low-density amorphous form of SiO₂, one CO molecule, passing through a ring of 9 Si and 9 O at one periodic cell's bottleneck, centred 2.6 Å from the nearest atom of the undisturbed structure, closest contact 2.75 Å between C of the gas and O of the glass by rev-vdW-DF2 on r²SCAN+rVV10 geometries (remark: not checked against measurements; the glass is a bond-switching model) => permeation barrier (highest point on the lowest-barrier path through the glass, relative to the free gas) -0.02 eV, E_TS − E_min for diffusion (TS: highest point of the easiest path through the glass, min: lowest-energy site) 0.24 eV
organosilicate glass (SiCOH) with two methyl groups to three Si (modelled as Si27C18O45H54), one CH4 molecule, at one cell's bottleneck, centred 1.4 Å from the nearest atom of the undisturbed glass, closest contact H to H 2.01 Å by rev-vdW-DF2 on r²SCAN+rVV10 geometries (remark: not checked against measurements; the glass is a bond-switching model; what the saddle joins is unconfirmed; the barrier is only a lower bound for its path; one of the path's saddles is unconfirmed, so the barrier may be too low; a lower path may be missing) => permeation barrier (highest point on the lowest-barrier path through the glass, relative to the free gas) 0.53 eV, E_TS − E_min for diffusion (TS: highest point of the easiest path through the glass, min: lowest-energy site) 0.77 eV